CrVO4 (#31) by r2SCAN+U => saturation magnetization 0.59 T
Ti3Ni2Ga4 (#12) by DFT (r2SCAN) => saturation magnetization 0.17 T, Fermi-level spin polarization -19 %
Sr2MnPt3Si4 (#115) by DFT (r2SCAN) => saturation magnetization 0.22 T, Fermi-level spin polarization 6 %
Ba2Cu2USe5 (#12) by r2SCAN+rVV10 => saturation magnetization 0.090 T